Calculated properties

compound, symmetry, system, theory, remark, computed VBM–CBM gap [eV]
Mg2Ge2PBi3, C2, -, LMBJ, doubtful: so small a gap may close between the k-points, 0.05
BaHBrCl, No. 6, at 1 GPa, HISS+SOC, -, 6.87